Simulation summary

compound; symmetry; case; method; remark; result; measured
bunsenite (nickel(II) oxide); -; temperature: 300; Boltzmann equation in r2SCAN+U; without scattering by spins; "κ_l,avg (300 K, phonon BTE, r2SCAN+U) 41.89 W m⁻¹ K⁻¹; lattice thermal conductivity κ_l along the lowest-conductivity direction, calculated with r²SCAN+U at 300 K 41.9 W m⁻¹ K⁻¹; ratio of maximum to minimum directional lattice thermal conductivity at 300 K from the Boltzmann transport equation with r2SCAN+U 1.00"; thermal conductivity = 0.4 W/(cm K) (273 K)
Mo3B4(150) surface; #71; -; PBEsol; -; vacuum work function 4.95 eV; -
titanium dibromide; #194; -; HSE06+D3; -; volume per atom 23.8 Å^3/atom; -
Ru2Ba3O10; #8; -; Boltzmann equation in r2SCAN; -; "relative coherence contribution to the lattice thermal conductivity at 300 K (r2SCAN) 38 %; mean phonon Γ/ω (r2SCAN, 300 K) 3.6 %"; -
KNa2PO4; P-421c; -; r2SCAN; -; "elastic shear modulus 23 GPa; Young's modulus 58 GPa"; -
Ho3AsSeS; #156; -; r2SCAN+rVV10; -; B_0 95 GPa; -
RuMoGe4; #8; -; HSE06; -; net magnetization 0.00 Bohr magnetons per atom; -
Be4KAs3(001) surface; #123; -; r2SCAN; -; specific surface energy 0.35 J/m2; -